Computed values

* Si(100)-(2×1) with one OH and one H coadsorbed on each dimer in a non-alternating arrangement along the row, Ti atom (bonded to 4 Br, and to O of the surface) of intact adsorbed TiBr4, adsorption density 0.85 nm⁻²: r²SCAN+rVV10 (remark: the surface is metastable, as it has a lower form) minimum bond distance r_min(Ti–Br) 2.36 angstrom, max. Ti-Br bond distance 2.40 angstrom, adsorbate–substrate bond distance d(Ti–O) 2.17 angstrom, perpendicular height above the outermost heavy atom of the adsorbate-free substrate 1.8 angstrom